DFT results

amorphous In-Ga-O with In:Ga = 1:1, 108 O atoms, quenched structure 5, no defects; r²SCAN (remark: not checked against measurements; a learned potential made the glass); average initial-state chemical shift in O 1s binding energy for the 25 atoms coordinated to 1 In and 2 Ga, with respect to the mean over all oxygen atoms 0.10 eV; average initial-state chemical shift in O 1s binding energy for the 4 atoms coordinated to 1 In and 3 Ga, with respect to the mean over all oxygen atoms 0.24 eV
Ir(111), with a quarter layer of O in fcc hollows (2×2), intact adsorbed CpH, coverage 0.98 per nm²; r2SCAN on r2SCAN+rVV10 geometries (remark: a bond of the surface opens); work function Φ of the adsorbate/substrate system 4.71 eV
O3 adsorbed on hydroxylated monoclinic ZrO2(001), with 7.5 bridging OH per nm², coverage 0.93 per nm², intact; ωB97M-V//r2SCAN+rVV10 (remark: not checked against measurements); ΔE_ads (negative means binding) -0.31 eV
trinickel silicide (Pm-3m, #221), L1_2 phase, under uniaxial tensile stress along [110]; r²SCAN (remark: past the first instability in r2SCAN); volume change at 5% tensile strain 2.1 %; volume change at 7.5% tensile strain 2.9 %; volume change at 8.1% tensile strain 3.0 %; volume change at 8.8% tensile strain 3.1 %; volume change at 9.3% tensile strain 3.2 %; volume change at 10% tensile strain 3.3 %
amorphous In-Zn-O with In:Zn = 1:3, O atom (bonded to 1 In and 3 Zn; 3.17 Å from the defect) at interstitial H (charge -1; as a hydroxyl; nearest metals Zn at 2.3 Å, Zn at 2.4 Å, Zn at 2.5 Å, Zn at 2.5 Å and Zn at 2.5 Å); r²SCAN (remark: not checked against measurements; a learned potential made the glass; it may ionize in a larger cell; metals trap two of the electrons, and in HSE06 such forms are almost never as stable as charge +1; without the cell's charged background, about 0.2 eV higher per unit of positive charge; with the core hole its sign may differ); initial-state oxygen 1s core-electron binding energy minus its mean value in the film without defects 0.39 eV; initial-state O 1s core-level binding energy shift relative to the same atom in the defect-free structure 0.20 eV
Ru (P63/mmc), cleavage through a sheet of Pd on Ru sites in the (0001) plane, 3.95 Pd per nm² or 1 per 4 primitive cells of the plane, neutral cell, cut between atomic planes 2.13 Å apart, with Pd in the crystal before cleaving; r²SCAN; partial charge on palladium from Bader analysis -0.28 e; minimum Pd-Ru distance 2.679 Å; expansion perpendicular to the sheet -0.02 Å
breaking of the Si-Ge bond in a cluster model of SiGe, SiH(GeH3)(OH)-GeH3, on reaction with NH2O⁻ in the aqueous phase, plus 3 explicit H2O, etchant conc. 1 M, proceeding associatively; B3LYP-D4/C-PCM (remark: this method missed its lab check; ωB97M-V's barriers for Ge and SiGe are far above those from measured etch rates); Gibbs free energy increase at 25 °C between the two points that define the ωB97M-V barrier 51.3 kJ mol⁻¹
amorphous In-Ga-Zn oxide (In:Ga:Zn = 5:1:3), O atom (bonded to 1 Ga and 3 Zn; 2.88 Å from the defect) at an O vacancy (charge +2; the missing O was bonded to 2 In and 2 Zn; nearest metals In at 2.1 Å, Zn at 2.4 Å, In at 2.6 Å, Zn at 2.8 Å and Zn at 2.8 Å); r²SCAN (remark: such values missed their lab check; a learned potential made the glass; includes a lasting rearrangement of the glass); oxygen-17 quadrupolar coupling C_Q -1.35 MHz; EFG asymmetry parameter η 0.36
zirconium disilicide (Cmcm, #63), freestanding 1.83-nm-thick (001)-oriented thin film, 10-atomic-layer-thick film; PBEsol on rescaled r2SCAN geometries (remark: this method missed its lab check on elements' work functions); work function 4.40 eV
one Br atom on free-standing graphene with a divacancy whose 4 rim atoms are replaced by O; transition-state theory on RPBE-D3(0) on r2SCAN+rVV10 geometries (remark: not checked against measurements; bonds of the sheet break open; the atom probably desorbs more easily than it passes; rough, by a factor of ten or more; no tunnelling); log₁₀(k/s⁻¹) for through-sheet barrier crossing from the landing site at 25 °C -45.1; log₁₀(k/s⁻¹) for through-sheet barrier crossing from the landing site at 400 °C -13.8
fluorinated m-HfO2(-111) with 18.3 F/nm², ligand transfer F* + In(CH3)3 → CH3* + InF(CH3)2, which hands CH3 to a top Hf atom (originally bonded to 5 F and 3 O), simulation cell with a 1.31 nm² cross-section parallel to the surface; HSE06-D3(BJ)//r2SCAN+rVV10 (remark: r2SCAN+rVV10 missed its lab check on barriers; a barrierless path may exist; a lower path may exist; a more strongly bound state lies off this path; the starting site has a lower form; the surface is metastable, as it has a lower form); max_(i<j) (E_j − E_i) along the reaction path, including desorption 2.18 eV
uncoated W2N(001) in the tetragonal β-Mo2N structure type, ordered monolayer of the thiol C4H10S (R-SH → RS* + ½ H2, R = butyl); rev-vdW-DF2 (remark: this kind of calculation missed its lab check); surface coverage giving the lowest energy per molecule, out of 3.64 and 5.46 5.46 molecules/nm²